Crystal, Space group, Functional, Remark, V3Ni2–V3Pt2 mixing energy (I4/mmm endmembers as reference) [meV atom⁻¹]
orthorhombic V6NiPt3, "Amm2, No. 38", DFT-r2SCAN, doubtful: a label or description may not fit the structure that was computed, -2.266